crystal & space group & method & result \\
\hline
Cu4 Ge4 Y1 Zr2 & Immm, orthorhombic & r2SCAN & average Bader volume per Y atom 15.1 Å^3; average Bader volume per Zr atom 14.8 Å^3; average Bader volume per Cu atom 13.8 Å^3; average Bader volume per Ge atom 19.8 Å^3 \\
Ag1 Au2 La2 & P4/mbm, tetragonal & r2SCAN & average Bader volume per La atom 22.8 Å^3; average Bader volume per Ag atom 28.5 Å^3; average Bader volume per Au atom 28.3 Å^3 \\